First-principles data

revTPSS gives a sheet of beta-TeI (1 layer) an electron band mass of 0.36 m_0.

DFT-r2SCAN predicts that a BaTiNiAs2(100) slab [I-4m2] (12.0 Å film) has a maximum spin magnetic moment on a single atom of 0.654 μB.

DFT-r2SCAN gives Ta2CoNi5Al4 [I4/mmm] a mass density of 9.181 g cm⁻³, an avg. NN distance rNN of 2.484 Å, a lattice parameter a of 3.981 Å, a length of lattice vector c of 18.77 Å, an average distance d_avg from Co to the 8 nearest atoms of 2.461 Å and an average distance d_avg from Ni to the 8 nearest atoms of 2.551 Å.

TASK predicts that a sheet of PdBr3 [C2/m] (3 layers) has a calculated bandgap energy of 0.0 eV.

optPBE-vdW gives Mg2AuAl [Fmmm] a V/N of 18 Å3/atom.

DFT-PBEsol gives Pb4Cd2SnTe7 [Cm] a lattice parameter a of 7.719 Å, a lattice constant b of 4.455 Å and a length of lattice vector c of 25.50 Å.

SOGGA gives a Ba2CuGe2O7(100) slab [P-421m] (8.5 Å film) a maximum spin magnetic moment on a single atom of 0.522 μB.

vdW-DF gives Va_Hf^0 (site 2 of 4) in VHf4TaC6 [P1] (36-atom cell) a density of states within about 0.4 eV of the Fermi energy of 0.263 states/eV per atom.

DFT-r2SCAN predicts that TlHgInBrCl5 [P1] has an electron band mass of 0.86 m_0.

DFT-r2SCAN gives Mg6In2N [P4/mmm] a density of states within about 0.4 eV of the Fermi energy of 0.294 states/eV per atom.

DFT-PBEsol gives the (101) surface of Sr2SbBr [I41/amd] (11.6 Å film) a valence band maximum below the vacuum level of 3.0 eV.

MACE-MPA-0 (machine-learned potential) predicts that Ti_Hf^0 in ordered Hf0.5Ti0.5N [R-3m] (28-atom cell, from the pure elements) has a formation enthalpy of 0.1 eV.

MACE-MPA-0 (machine-learned potential) gives the (100) surface of HfSnSe2Te2 [C2/m] (6.2 Å film) a γ_surf of 0.0 J/m^2.

DFT-HSE06 gives the (010) surface of AgSn2Bi [P21/m] (13.0 Å film) a work function of 4.3 eV.

DFT-HSE06 gives Va_Ag^0 in AgGa3Al [P63mc] (40-atom cell, from the pure elements) (remark: doubtful: it includes the strain energy of another functional's geometry) a formation enthalpy of 0.4 eV.

DFT-r2SCAN gives a Pb4SSeTe2(010) slab [C2/m] (4.4 Å film) a conduction band minimum below the vacuum level of 3.2 eV.